When the aluminum vacancy complexed with yttrium replacing aluminum in AlN (aluminum nitride) (overall spin moment 2 μB when the defect charge is -1, 1 μB when it is -2, metastable arrangement when it is -1) is calculated with DD-r²SCAN (remark: such values missed their lab check), the vertical emission energy if radiative (electron capture at charge -1) is 3.05 eV, the vertical photoionization energy (electron release from charge -2) is 4.70 eV, the vertical emission energy if radiative (hole capture at charge -2) is 1.95 eV and the vertical photoionization energy (hole release from charge -1) is 3.59 eV.

We ran HISS on Ge on N's site in β-Si3N4 [P63/m] (on the N site with 3 Si neighbours at a mean 1.73 Å, net spin 0 μB at charge +1 and 1 μB at charge 0) (remark: one charge is never the lowest (negative U); such values missed their lab check) and found that its vertical emission energy if radiative (electron capture at charge +1) is 1.11 eV, its vertical photoionization energy (electron release from charge 0) is 3.73 eV, its vertical emission energy if radiative (hole capture at charge 0) is 2.89 eV and its vertical photoionization energy (hole release from charge +1) is 5.52 eV.

We ran DFT (r2SCAN) on Al on Hf's site in monoclinic HfO2 [P21/c] (net spin 2 μB at charge +1 and 1 μB at charge 0) (remark: the same atoms are lower as another defect; one charge would lose its carrier to a band; such energies were too low in their lab check) and found that its vertical emission energy if radiative (electron capture at charge +1) is 3.99 eV.

We ran hybrid DFT (HSE06) on the oxygen vacancy in cubic yttrium oxide [Ia3̄, #206] (total magnetic moment 1 μB for q = +1 and 0 μB for q = 0) (remark: such energies were too low in their lab check) and found that its vertical emission energy if radiative (electron capture at charge +1) is 0.72 eV and its vertical photoionization energy (electron release from charge 0) is 2.26 eV.

We ran DD-r²SCAN on nickel in an interstitial position complexed with sulfur at a substitutional site in Si (silicon) (overall spin moment 0 μB when the defect charge is 0, 1 μB when it is -1, metastable arrangement when it is 0) (remark: it has rearranged away from the named sites; such values missed their lab check) and found that its vertical emission energy if radiative (electron capture at charge 0) is 0.34 eV, its vertical photoionization energy (electron release from charge -1) is 0.54 eV, its vertical emission energy if radiative (hole capture at charge -1) is 0.61 eV and its vertical photoionization energy (hole release from charge 0) is 0.81 eV.

When niobium replacing gallium in CuAu-I ordered InGaAs₂ [P4̄m2, #115] (total magnetic moment 1 μB for q = +1 and 2 μB for q = 0) is calculated with hybrid DFT (HSE06) (remark: such energies were too low in their lab check), the vertical emission energy if radiative (electron capture at charge +1) is 0.12 eV, the vertical photoionization energy (electron release from charge 0) is 0.36 eV, the vertical emission energy if radiative (hole capture at charge 0) is 0.27 eV and the vertical photoionization energy (hole release from charge +1) is 0.51 eV.

When a vacancy of Ga in InGaZnO4 [P2/m] (with its cations ordered, net spin 0 μB at charge -1 and 1 μB at charge -2, in a metastable form at charge -1) is calculated with DFT (r2SCAN) (remark: one charge is never the lowest (negative U); the same atoms are lower as another defect; a lower electronic state was found; less sure for a partly filled level; such energies were too low in their lab check), the vertical emission energy if radiative (electron capture at charge -1) is 1.06 eV, the vertical photoionization energy (electron release from charge -2) is 1.69 eV, the vertical emission energy if radiative (hole capture at charge -2) is 0.11 eV and the vertical photoionization energy (hole release from charge -1) is 0.74 eV.

We ran DD-r²SCAN on the hafnium vacancy in HfSiO₄ (hafnium silicate) [I4₁/amd, #141] (total magnetic moment 1 μB for q = -3 and 0 μB for q = -4) (remark: one charge is never the lowest (negative U); such values missed their lab check) and found that its vertical emission energy if radiative (electron capture at charge -3) is 4.14 eV, its vertical photoionization energy (electron release from charge -4) is 7.12 eV, its vertical emission energy if radiative (hole capture at charge -4) is 1.46 eV and its vertical photoionization energy (hole release from charge -3) is 4.45 eV.

We ran HISS on carbon replacing oxygen in β-gallium oxide [C2/m, #12] (O sublattice position coordinated by 3 Ga atoms, mean separation 1.87 Å, total spin magnetization 0 μB (charge state +2), 1 μB (charge state +1), metastable state of the +2 defect) (remark: one charge is never the lowest (negative U); a lower electronic state was found; such values missed their lab check) and found that its vertical emission energy if radiative (electron capture at charge +2) is 1.62 eV and its vertical photoionization energy (electron release from charge +1) is 4.96 eV.

We ran DD-r²SCAN on technetium replacing gallium in GaP (gallium phosphide) (total magnetic moment 1 μB for q = +1 and 0 μB for q = 0) (remark: such values missed their lab check) and found that its vertical emission energy if radiative (electron capture at charge +1) is 1.96 eV, its vertical photoionization energy (electron release from charge 0) is 2.15 eV, its vertical emission energy if radiative (hole capture at charge 0) is 0.21 eV and its vertical photoionization energy (hole release from charge +1) is 0.39 eV.

We ran hybrid DFT (HSE06) on a native oxygen interstitial in corundum (alumina) (total magnetic moment 1 μB for q = +1 and 0 μB for q = 0) (remark: such energies were too low in their lab check) and found that its vertical emission energy if radiative (electron capture at charge +1) is 5.07 eV and its vertical photoionization energy (hole release from charge +1) is 3.04 eV.

We ran DFT (r2SCAN) on chromium replacing indium in bixbyite indium oxide (In sublattice position coordinated by 6 O atoms, mean separation 2.19 Å, total spin magnetization 2 μB (charge state +1), 3 μB (charge state 0), metastable state of the 0 defect) (remark: the host also self-traps holes; such energies were too low in their lab check) and found that its vertical emission energy if radiative (hole capture at charge 0) is 0.39 eV.

When tantalum at a substitutional site in Ge (germanium) (total magnetic moment 1 μB for q = 0 and 2 μB for q = -1) is calculated with hybrid DFT (HSE06) (remark: such energies were too low in their lab check), the vertical emission energy if radiative (electron capture at charge 0) is 0.43 eV, the vertical photoionization energy (electron release from charge -1) is 0.49 eV, the vertical emission energy if radiative (hole capture at charge -1) is 0.30 eV and the vertical photoionization energy (hole release from charge 0) is 0.36 eV.

We ran DD-r²SCAN on gold replacing indium in InP (indium phosphide) (total magnetic moment 2 μB for q = 0 and 1 μB for q = -1) (remark: the spin is unsure; such values missed their lab check) and found that its vertical emission energy if radiative (electron capture at charge 0) is 0.81 eV, its vertical photoionization energy (electron release from charge -1) is 1.08 eV, its vertical emission energy if radiative (hole capture at charge -1) is 0.40 eV and its vertical photoionization energy (hole release from charge 0) is 0.67 eV.

We ran HISS on palladium replacing silicon in low quartz (silica) (overall spin moment 1 μB when the defect charge is -1, 0 μB when it is -2, metastable arrangement when it is -2) (remark: a lower electronic state was found; a lower state was found; such values missed their lab check) and found that its vertical emission energy if radiative (electron capture at charge -1) is 1.86 eV, its vertical photoionization energy (electron release from charge -2) is 4.52 eV, its vertical emission energy if radiative (hole capture at charge -2) is 4.45 eV and its vertical photoionization energy (hole release from charge -1) is 7.11 eV.

When Fe on Ga's site in wurtzite GaN [P63mc] (net spin 5 μB at charge 0 and 4 μB at charge -1) is calculated with HISS (remark: this level is far from its measurements; such values missed their lab check), the vertical emission energy if radiative (electron capture at charge 0) is 0.69 eV, the vertical photoionization energy (electron release from charge -1) is 1.92 eV, the vertical emission energy if radiative (hole capture at charge -1) is 2.14 eV and the vertical photoionization energy (hole release from charge 0) is 3.37 eV.

When nickel in an interstitial position in 4H-silicon carbide (overall spin moment 2 μB when the defect charge is +2, 1 μB when it is +1, metastable arrangement when it is +1) is calculated with hybrid DFT (HSE06) (remark: such energies were too low in their lab check), the vertical emission energy if radiative (electron capture at charge +2) is 2.13 eV and the vertical photoionization energy (hole release from charge +2) is 1.01 eV.

We ran DFT (r2SCAN) on cobalt replacing zirconium in monoclinic zirconia [P2₁/c, #14] (total magnetic moment 4 μB for q = +1 and 5 μB for q = 0) (remark: the same atoms are lower as another defect; the spin is unsure; such energies were too low in their lab check) and found that its vertical emission energy if radiative (electron capture at charge +1) is 2.80 eV.

We ran HISS on aluminum at a substitutional site in diamond (carbon) (total magnetic moment 2 μB for q = +1 and 1 μB for q = 0) (remark: such values missed their lab check) and found that its vertical emission energy if radiative (electron capture at charge +1) is 5.55 eV and its vertical photoionization energy (hole release from charge +1) is 0.47 eV.

When Fe on Si's site in zinc-blende SiGe [F-43m] (an ordered alloy, net spin 4 μB at charge 0 and 5 μB at charge -1) is calculated with DFT (r2SCAN) (remark: the spin is unsure; depends on the cell's size; such energies were too low in their lab check), the vertical emission energy if radiative (electron capture at charge 0) is 0.56 eV, the vertical photoionization energy (electron release from charge -1) is 0.61 eV, the vertical emission energy if radiative (hole capture at charge -1) is 0.16 eV and the vertical photoionization energy (hole release from charge 0) is 0.21 eV.

We ran DFT (r2SCAN) on N on O's site in wurtzite ZnO [P63mc] (net spin 2 μB at charge +1 and 1 μB at charge 0) (remark: one charge is never the lowest (negative U); one charge would lose its carrier to a band; such energies were too low in their lab check) and found that its vertical emission energy if radiative (electron capture at charge +1) is 1.07 eV and its vertical photoionization energy (hole release from charge +1) is 0.19 eV.